Computed values

At the rev-vdW-DF2//r2SCAN+rVV10 level, the reaction Ga* + 3 F* + 3 Hacac(g) → Ga vacancy + Ga(acac)3(g) + 3 HF(g) at a top Ga atom (originally bonded to 5 F) on fivefold site of GaF$_3$(01$\bar{1}$2) (2.01 nm² surface cell) (remark: r2SCAN+rVV10 missed its lab check on which materials etch) shows an overall reaction energy per atom removed of 2.83 eV.
According to r2SCAN meta-GGA, the laterally shifted antiphase boundary on (110) in BP (space group No. 216) (periodic images 30 Å apart) (remark: not checked against measurements) has a calculated band gap without the fault of 1.410 eV.